Simulation summary

With HSE06 hybrid DFT, we obtain for the vacancy–Y complex (VO–YHf) in ferroelectric orthorhombic hafnia (charge 0, spin 1/2, on the O site with 3 Hf at a mean 2.10 Å, about C1 symmetry, nucleus: O with 3 Hf at 2.07 to 2.16 Å and 1 Y at 3.01 Å, 4.76 Å from the atom with the most spin) (remark: the electron may be partly the host's own; the sign means little, as η is near 1) a quadrupole coupling eQVzz/h of ¹⁷O of 1.33 MHz and a field-gradient asymmetry η of 0.98.

With r2SCAN on HSE06 geometries, we obtain for the vacancy–Zn complex (VAl–ZnAl) in α-aluminum oxide [R-3c] (charge -1, spin 3/2, about C1 symmetry, nucleus: O with 3 Al at 1.87 to 1.93 Å, 3.26 Å from the atom with the most spin) (remark: the ground state is unsure) a quadrupole coupling eQVzz/h of ¹⁷O of -11.2 MHz and a net spin on the atom (in its Voronoi cell) of 0.695 electrons.